First-principles data

Task: estimate the RPBE + harmonic transition-state theory on rescaled r2SCAN geometries and vibrations result for diffusion of interstitial chlorine in WC (P-6m2) (ground state Cl on an C site with that C atom ejected, along the fastest direction, nearly isotropic) (remark: not checked against measurements; the small cell strains the interstitial, raising its energy; the small cell strains the saddle, raising its energy; a lower path may have been missed; most of the impurity would be trapped at vacancies, so a measured diffusivity would be lower).
Answer: log10 of the diffusion coefficient in m²/s at 100 °C -67.6, log10 of the diffusion coefficient in m²/s at 400 °C -40.4, log10 of the diffusion coefficient in m²/s at 800 °C -27.9, diffusion E_a (local Arrhenius slope, 400 °C) 4.51 eV and log10 D_0 (D_0 in m²/s, T = 400 °C) -6.7

Task: estimate the r2SCAN + harmonic transition-state theory result for Ar migration by the interstitial mechanism in TiSi2 (Fddd) (at rest Ar takes a site of Si and pushes that atom out, with a the shortest axis and c the longest, in the fastest direction, along [001]) (remark: not checked against measurements; the small cell strains the interstitial, raising its energy; the small cell strains the saddle, raising its energy; one saddle of the network is mostly a move of host atoms, with an assumed prefactor; an unconverged hop may be higher; a lower path may have been missed; most of the impurity would be trapped at vacancies, so a measured diffusivity would be lower).
Answer: log10 of the diffusion coefficient in m²/s at 100 °C -21.1, log10 of the diffusion coefficient in m²/s at 400 °C -14.9, log10 of the diffusion coefficient in m²/s at 800 °C -12.1, diffusion E_a (local Arrhenius slope, 400 °C) 1.02 eV and log10 D_0 (D_0 in m²/s, T = 400 °C) -7.3

Task: estimate the RPBE + harmonic transition-state theory on rescaled r2SCAN geometries and vibrations result for an excess carbon atom in a-Ru70Ta30 (averaged over structural models, excluding tunneling) (remark: not checked against measurements; for H in metallic glasses such barriers are mostly above the measured ones; a learned potential made the glass; may be off by several orders of magnitude).
Answer: log₁₀ D (D in m²/s) at 25 °C -26.6, log₁₀ D (D in m²/s) at 100 °C -22.6 and log₁₀ D (D in m²/s) at 400 °C -15.5

Q: What does r2SCAN + harmonic transition-state theory give for F migration by the interstitial mechanism in TaN (P-62m) (on the way F takes a site of N and pushes that atom out, in the slowest direction, nearly isotropic) (remark: not checked against measurements; a lower path may have been missed)?
A: The log10 of the diffusion coefficient in m²/s at 100 °C is -67.0, the log10 of the diffusion coefficient in m²/s at 400 °C is -39.7, the log10 of the diffusion coefficient in m²/s at 800 °C is -27.0, the diffusion E_a (local Arrhenius slope, 400 °C) is 4.53 eV and the log10 D_0 (D_0 in m²/s, T = 400 °C) is -5.8.